Computed values

DFT-PBE run on BN (space group Fmm2) (remark: doubtful: it includes the strain energy of another functional's geometry) finished: total energy with respect to the P63/mmc structure = -0.37 meV per atom